Simulation summary

compound & system & theory & remark & result \\
\hline
α-SnO & Mo dopant on a Sn site, dopant-favourable growth limit, (Δμ_Mo, Δμ_Sn) = (-0.61, 0) eV with respect to the elements & r²SCAN+rVV10 with HSE06 band edges & an unsure finite-size correction; not checked against measurements & formation energy with Fermi level at valence band top (charge +2) 2.65 eV; formation energy with Fermi level at valence band top (charge +1) 2.44 eV; formation energy with Fermi level at valence band top (charge 0) 2.64 eV; formation energy with Fermi level in mid gap 2.58 eV \\
amorphous oxide with a metal composition of In:Ga:Zn = 4:1:1 & O atom (neighbours In at 2.02 Å (which has 5 O), In at 2.06 Å (6 O), In at 2.20 Å (6 O)), defect-free quenched configuration #1, spectral broadening 1 eV, measured ZnO peak used as the energy calibration standard & r²SCAN with a full core hole & such values missed their lab check; a learned potential made the glass & onset of the O K-edge absorption (where the cross-section reaches 0.25 Mb) 530.99 eV; centroid of the O K-edge absorption (over 528 to 548 eV) 538.33 eV; peak energy of the O K-edge absorption (1st of 2 peaks) 532.8 eV; peak energy of the O K-edge absorption (2nd of 2 peaks) 540.0 eV \\
amorphous Al2O3 with 7.2 OH groups/nm² & Co atom (bonded to 7 C) of intact adsorbed CoCp(CO)2, adsorbed at an areal density of 0.90/nm² & r²SCAN+rVV10 & one small patch, and a learned potential made the glass; the surface is metastable, as it has a lower form & shortest bond length Co-C 1.70 Å; longest bond length Co-C 2.09 Å; height above the adsorbate-free surface's top heavy atom 1.4 Å \\
Sc-doped m-ZrO2 (P21/c), 6.25 cat% Sc, with 1.56% compensating O vacancies & polar-phase (001) in-plane lattice, ε∥ = -3%, this phase in its lowest-energy epitaxial orientation, single quasirandom Zr30Sc2O63 supercell & DFT (PBEsol) & not checked against measurements & theoretical band gap (counting any defect levels) 3.5 eV \\
aqueous [Zr(C10H12N2O8)(H2O)2] & dodecahedral, singlet, ligand bound by 2 amine N and 4 carboxyl O; ligand, in any protonation state: ethylenediaminetetraacetate & B3LYP-D4/C-PCM with 12 explicit outer waters & - & mean bond length from Zr to the ligand's carboxyl O 2.145 Å; mean bond length from Zr to the ligand's amine N 2.478 Å; mean bond length from Zr to water 2.280 Å; number of hydrogen bonds donated to the outer waters 4; number of hydrogen bonds accepted from the outer waters 9 \\
monoclinic Ga2O3 & Be dopant on a Ga site, 4i Wyckoff site, 4 O neighbours, mean distance 1.85 Å & HSE06 hybrid DFT & not checked against measurements & emission width at 300 K (electron capture at charge 0) 0.79 eV \\
gas-phase dissociative ionization e⁻ + i-Si4H10 → SiH(SiH3)2 + SiH3⁺ + 2 e⁻ & - & PBE0-D3(BJ)//ωB97X-D3(BJ) & not checked against measurements & thermochemical threshold energy at 0 K 11.30 eV \\
wurtzite AlN with Mg on 8.33% of the cation sites and Si on 8.33% of the cation sites & (0001) film at +1% biaxial strain, one quasi-random Al40Mg4Si4N48 cell & r²SCAN+rVV10 & - & density 3.208 g/cm³; effective polar phonon frequency (perpendicular to c) 647 cm-1; effective polar phonon frequency (along c) 601 cm-1 \\
zinc blende ZnS & Cl dopant on a S site next to a H interstitial, most favourable atomic arrangement for each defect charge & r2SCAN meta-GGA & not checked against measurements & lowest principal value of the elastic dipole (positive if it expands the crystal) (charge 0) -0.1 eV; middle principal value of the elastic dipole (positive if it expands the crystal) (charge 0) 6.5 eV; highest principal value of the elastic dipole (positive if it expands the crystal) (charge 0) 6.5 eV \\
β-Si3N4(0001) with 6.0 NH2 and 6.0 NH per nm² & surface N atom (bonded to H and Si, and to Hf of the adsorbate; donating an H bond to N; 0.1 Å above the adsorbate-free surface's top heavy atom) beside the adsorbed product of the step N-H* + HfCp(NMe2)3 → N-Hf(C5H5)(NMe2)2* + HNMe2, coverage 0.67 per nm² & r²SCAN on r²SCAN+rVV10 geometries & the product may have lower forms & Bader charge of N (ground state) -1.80 e; Bader charge of N (with the core hole, counting its charge) -1.48 e \\
gas-phase reaction BH2(NH2) → BH + NH3 & - & CCSD(T)//PBE0-D3(BJ) & not checked against measurements; the saddle lies below the separated products & activation enthalpy at 298 K (one step) 452.8 kJ/mol \\
polar orthorhombic (Pca21) Hf0.25Zr0.75O2 with Gd on 12.5% of the cation sites and compensating vacancies on 3.12% of the O sites & stress-free, one quasi-random Zr21Hf7Gd4O62 cell, single domain, axis 1 the long one and 3 along the polarization as counted from fluorite & r2SCAN meta-GGA & not checked against measurements; the polar phase is strongly distorted; a more distorted form of the stress-free polar phase is lower; uncertain, as one strain is very soft; linear only in small strains & piezoelectric constant d31 -5.0 pm/V; piezoelectric constant d32 -2.7 pm/V; piezoelectric constant d15 -1.6 pm/V; piezoelectric constant d24 16.3 pm/V \\